Within DFT (r2SCAN), the W-O pair (W on Cu's site and interstitial O) in Cu (Fm-3m) (108-site supercell, 1.89 Å apart, sharing 3 host neighbours, O beside 3 Cu) is found to have a relaxation volume difference ΔΩ$_{rel}$ (pair minus sum of isolated defects) of 2.1 Å^3, a largest displacement among the host lattice atoms of 0.41 angstrom, a q$_{Bader}$(W) of 0.92 e, a minimum W-Cu distance of 2.60 angstrom, a displacement of W from the ideal lattice site of 0.08 angstrom and a q$_{Bader}$(O) of -1.08 e.